First-principles data

formula	symmetry	system	method	result
YInO3	Ibca, No. 73	-	r2SCAN	net magnetic moment μ 0.00 μ_B/atom
Ca4MnO5	I4/m, No. 87	-	HSE06, on the structure from r2SCAN+U	electronic dielectric constant 3.56
Gd3CuO6	Cmmm	-	r2SCAN+U	modulus of rigidity (G) 58 GPa; E 154 GPa
SrAu3Ga4	P4/mmm	(112) surface	r2SCAN	E_vac − EF 4.01 eV
MnFeCo2	P4/mmm, No. 123	-	OFR2	calculated Eg 0.00 eV
Ca4Cu	C2/m, No. 12	-	phonons alone in r2SCAN, at 300 K	r2SCAN electron mean free path at 300 K 14.4 nm
olivine-type Ca2GeS4	-	-	r2SCAN	atomic volume 25.4 Å³ per atom
Hg4CdAs2I4	P2_1, No. 4	-	HSE06	calculated Eg 1.63 eV
Hf4Fe2In5	Pbam, No. 55	gap: HSE06, wavelength: 365, period: 100, width: 30, height: 150	r2SCAN, with independent particles	n (film, λ = 365 nm) 2.58; film extinction coefficient at 365 nm 3.09
Li2SrZn2Si2	R-3m	(10-11) surface	r2SCAN	surface energy per unit area 0.48 J/m2
LaZnPO	P4/nmm, No. 129	(1 0 2) surface plane	r2SCAN	ionization potential (IP) 3.87 eV
V2B3	Cmcm, No. 63	-	r2SCAN	minimum over directions of the r2SCAN phonon-limited resistivity ρ at 300 K 10.66 μΩ-cm
K3TbF6	P2_1/c, No. 14	(0 1 1) surface plane	r2SCAN	surface energy per unit area 0.37 J/m2
KTlO2	P6_3/mmc, No. 194	-	r2SCAN	incompressibility 85 GPa
Cu2CdSiSeS3	Pmn2_1, No. 31	(0 1 0) surface plane	r2SCAN	ionization potential (IP) 5.22 eV
MgBe2N2	P-3m1	-	r2SCAN	density ρ 3.09 g/cm3; decomposition energy (negative if stable) -93 meV/atom; E_coh per atom 4.99 eV per atom